DFT results

| Compound | System | Method | Remark | Lower limit of log10 of the uptake rate on Co(0001) over that on SiOCH (150 °C) | Upper limit of log10 of the uptake rate on Co(0001) over that on SiOCH (150 °C) |
|---|---|---|---|---|---|
| pristine Co(0001) against a methylated amorphous SiO2 model of SiOCH bearing 2.8 Si-CH3 and 1.4 OH groups per nm² | initial uptake of bis(ethylcyclopentadienyl)ruthenium after the inhibitor acetylacetone (enol) (100 Pa; a layer with a one-molecule gap in each cell wherever it stays), precursor partial pressure 10 Pa | transition-state theory on r²SCAN+rVV10 (no better than guessing on published processes) | this method missed its lab check on sticking probabilities; first steps on ideal surfaces, not a film's selectivity; one patch of a glass that a learned potential made; the limits are for a further step that takes 1 s or no time; the slab may have a lower form; this approach missed its lab check on selectivity; uptake on Co(0001) may be too high; uptake on SiOCH may be too high | 17.0 | 20.9 |